Calculated properties

Calculations on a (10-10)-oriented MnFe surface (space group #164) (8.5 Å thin film) with DFT-PBEsol (remark: doubtful) yield a WF of 4.75 eV.